Simulation summary

F on N's site with added H near the interface of Al2O3 on GaN(0001), 4.7 Å into the GaN from interface 1, the Ga face, (0001), of GaN against Al2O3 / TASK (remark: one site in one model; a metastable level in HSE06; its depth differs with its charge; the same calculation in HSE06 missed its lab check) / Fermi level position above the GaN VBM where the stable charge state changes between +3 and +2 2.37 eV
Hf in P6_3/mmc, hexagonal, Cr diffusion by exchange with a vacancy, substitutional on the Hf site, paired with V_Hf / PBEsol on r2SCAN geometries (remark: not checked against measurements) / E_m in the (001) plane 0.82 eV / upper bound on the migration barrier for three-dimensional diffusion 0.86 eV / maximum saddle-point energy of the dopant-moving jumps, with the lowest dopant–vacancy pair as zero 0.82 eV / solute–vacancy binding energy (positive = attractive) -0.01 eV
amorphous oxide with a metal composition of In:Ga:Zn = 10:1:1, O atom (neighbours In at 2.14 Å (which has 5 O), In at 2.15 Å (5 O), In at 2.26 Å (6 O), In at 2.40 Å (5 O); 2.37 Å from the defect) at an O vacancy (charge +2; the missing O was bonded to 4 In; nearest metals In at 2.1 Å, In at 2.2 Å, In at 2.5 Å, In at 2.6 Å and Zn at 3.4 Å), spectrum broadened by 1 eV, photon energies calibrated using the experimental ZnO peak / LAK with a full core hole on r2SCAN geometries (remark: such values missed their lab check; a learned potential made the glass) / oxygen K-edge photoabsorption onset (defined by σ reaching 0.25 Mb) 530.93 eV / normalized first moment of the O K-edge XAS spectrum over 528–548 eV 538.12 eV / O K-edge XANES peak energy (peak 1 of 3) 533.0 eV / energy of the 2nd of 3 peaks in the O K-edge XANES 538.8 eV / hν at O K-edge XAS peak 3 of 3 543.7 eV
(111) face of bare platinum, ordered monolayer of the sulfonic acid C8H18O3S (R-SO3H → RSO3* + ½ H2, R = octyl), surface density 4.28 molecules per nm², 2 in each cell / optB88-vdW on rev-vdW-DF2 geometries (remark: not checked against measurements; includes a rearrangement of the surface) / reaction energy per molecule relative to the uncoated surface and gas-phase molecules (negative = favorable) -1.50 eV